Computed values

[r²SCAN] HfTiN2 [P4/mmm], (110) surface, 6.5 Å film: calculated band gap = 0.00 eV
[PBE0@PBE] BaCdAsF [P4/nmm]: calculated band gap = 2.35 eV
[PBEsol+D3(BJ)+SOC] zinc-blende gallium arsenide (110) [F4̄3m], d_slab = 16.3 Å: calculated band gap = 0.68 eV [measured: bulk GaAs (cubic, F-43m): band gap = 1.42 eV (direct)]
[GGA-PBE] ordered Sn₀.₂₅Ge₀.₅Si₀.₂₅O₂ [Imm2]: calculated band gap = 1.80 eV
[GGA-PBEsol] GeSiC2 [I-42d]: calculated band gap = 1.44 eV
[r²SCAN] wurtzite InN [P63mc] (remark: doubtful: the gap is so narrow that the bands may be crossed or inverted): calculated band gap = 0.08 eV [measured: band gap = 0.7 eV (approximate)]
[HSE06@PBE] ordered Mg₀.₂₅Zn₀.₇₅F₂ [Immm]: calculated band gap = 6.64 eV
[GGA-PBEsol] GaTlPAs (112̄0) [P3m1], d_slab = 6.1 Å: calculated band gap = 0.44 eV
[GGA-PBEsol] AlZnMn₂ [P4/mmm]: calculated band gap = 0.00 eV
[LDA] Hf2TiS3Se3 [Cm] (remark: doubtful: the gap is so narrow that the bands may be crossed or inverted): calculated band gap = 0.11 eV
[revPBE+D3(BJ)] Mg₃Si₂GeP₆ [P31m]: calculated band gap = 0.00 eV
[HSE06@PBE] orthorhombic strontium stannate [Pnma]: calculated band gap = 3.13 eV [measured: band gap = 3.93 eV]